| crystal | space group | case | theory | remark | result |
|---|---|---|---|---|---|
| CsLaRh4Ge4 | P4/mmm | - | r²SCAN | - | net magnetization 0.00 μB per atom |
| Bi2Si3O6(BO3)2 | I213 | - | r²SCAN | - | cell volume per atom 14.0 Å3/atom |
| I-Cu2WS4 | I-42m | - | HSE06+D3 | - | cell volume per atom 20.1 Å3/atom |
| Hf4NaSiSb2 | I4/mcm | - | r²SCAN | - | cell volume per atom 20.4 Å3/atom |
| SnS with Tl impurities at 10^18.75 cm⁻³, grown at 300 °C under conditions corresponding to 1 on a scale from anion-poor (0) to anion-rich (1) | - | - | VASP (PBEsol) | in holes, at the solubility limit | log₁₀(doping limit/cm⁻³) 20.30 |
| K4Li2BiSb | Pmma | - | HSE06+D3 | - | heat of formation -0.55 eV/atom |
| AlPd2Ba2 (011) | Fdd2 | - | r²SCAN | - | surface energy 0.65 J/m2 |
| Al2TeS2 | Cmc21 | P_S center | the study of a defect (r²SCAN+rVV10, against HSE06's band edges, with one trapped carrier's self-interaction removed) | - | defect formation energy (DFE) with EF at the center of the band gap, under defect-favoring growth conditions 0.35 eV |
| VPbO3Cl (010) | Pca21 | - | DD-RSH-CAM, with the vacuum from r²SCAN+rVV10 | - | ionization energy (IE) calculated with the DD-RSH-CAM hybrid functional 8.25 eV; EA (DD-RSH-CAM) 4.94 eV |
| zinc-doped GaAs with a dopant concentration of 10^19.5 cm⁻³, annealed at 400 °C after growth at 750 °C, an anion share of 0.6 and a hydrogen partial pressure of 10^−1 bar | - | - | HSE (33% exact exchange) defect and phase energies with PBEsol corrections in mass action | in holes, at the solubility limit | log₁₀(doping limit/cm⁻³) 19.90 |
| Cs3BN2 | I4/mmm | (100) surface | r²SCAN+rVV10 | - | ionization potential (IP) 1.32 eV |
| gallium-doped Ge–10% Si alloy grown at 800 °C with a dopant concentration of 10^20.1 cm⁻³ | - | - | VASP (PBEsol) | an upper limit | log10 of the compensating charge concentration in cm⁻³ 12 |